Computed values

We ran DD-PBE0 on HSE06 geometries on interstitial C next to interstitial O in diamond cubic Si (Fd-3m) (charge +1, spin 1/2, about Cs symmetry, nucleus: Si with 4 Si at 2.33 to 2.36 Å, 3.16 Å from the atom with the most spin, mean of 2 alike) (remark: sensitive to the k-mesh; the isotropic part lacks core polarization) and found that its isotropic ²⁹Si hyperfine coupling a is -27.2 MHz and its axial ²⁹Si hyperfine coupling b (A∥ = a + 2b) is -5.28 MHz.
When a phosphorus dopant on a silicon site complexed with nitrogen at an interstitial site in 4H-carborundum (P6_3mc) (4H polytype, charge +1, spin 1/2, on the quasi-cubic site of Si, about C1 symmetry, nucleus: Si with 1 N at 1.72 Å and 3 C at 1.84 to 1.91 Å, 2.53 Å from the atom with the most spin, mean of 2 alike) is calculated with r2SCAN on HSE06 geometries (remark: the isotropic part lacks core polarization), the isotropic ²⁹Si hyperfine coupling a is -75.3 MHz and the axial ²⁹Si hyperfine coupling b (A∥ = a + 2b) is -5.00 MHz.